Computed values

monoclinic HfO2 [P21/c], Al on Hf's site next to Si on Hf's site, charge 0, spin 1/2, about C1 symmetry, nucleus: Hf with 7 O at 2.03 to 2.32 Å, 2.14 Å from the atom with the most spin | PBEsol on HSE06 geometries (remark: a lower, rearranged state exists; the isotropic part lacks core polarization) | isotropic hyperfine coupling constant of ¹⁷⁷Hf: -11.9 MHz | dipolar ¹⁷⁷Hf hyperfine coupling constant T (A∥ = a_iso + 2T): -0.17 MHz